Calculated properties

| formula | space group | theory | share of polar phonons in the pure crystal's scattering of electrons at 900 K [%] | ratio of the best axis's peak power factor with electrons at 900 K by AMSET to the worst axis's at that doping | peak power factor with electrons at 900 K by AMSET along the best axis [μW/(cm K²)] | conductivity with 10¹⁹ electrons per cm³ at 900 K by AMSET [S/cm] | mobility with 10¹⁹ electrons per cm³ at 900 K by AMSET [cm²/(V s)] |
|---|---|---|---|---|---|---|---|
| Y4Ga4O11 | P1 | AMSET without the carriers' screening of phonons (r2SCAN's bands fitted to HSE06's, with spin-orbit coupling) | 97 | 101.2 | 7.0 | 5 | 3 |
| ordered In0.125Ga0.875N | Cm, no. 8 | AMSET without the carriers' screening of phonons (r2SCAN's bands fitted to HSE06's, with spin-orbit coupling) | 96 | 1.1 | 5.4 | 93 | 58 |
| SrLaO2Br | Cmcm | AMSET without the carriers' screening of phonons (r2SCAN's bands fitted to HSE06's, with spin-orbit coupling) | 99 | 129.0 | 3.1 | 4 | 2 |
| Ca2GeO4 | Pnma | AMSET without the carriers' screening of phonons (r2SCAN's bands fitted to HSE06's, with spin-orbit coupling) | 100 | 1.2 | 2.2 | 9 | 6 |